Simulation summary

[r2SCAN with a full core hole] amorphous InGaZnO4 (cooled at 270 K/ps), O atom (neighbours Ga at 1.81 Å (which has 4 O), Ga at 1.82 Å (4 O), Zn at 2.00 Å (4 O); 2.37 Å from the defect) at an O vacancy (charge +2; the missing O was bonded to 1 In, 1 Ga and 1 Zn; nearest metals Zn at 2.0 Å, In at 2.3 Å, Ga at 2.5 Å, Zn at 3.1 Å and In at 3.3 Å), 1 eV broadening, energy scale calibrated to ZnO's measured peak (remark: such values missed their lab check; a learned potential made the glass): O K-edge absorption onset at a cross section of 0.25 Mb = 532.56 eV, centre of gravity of the oxygen K-edge X-ray absorption spectrum over 528–548 eV = 538.84 eV, 1st peak energy in O K-XANES (of 2 peaks) = 535.1 eV, energy of the 2nd of 2 peaks in the O K-edge XANES = 541.5 eV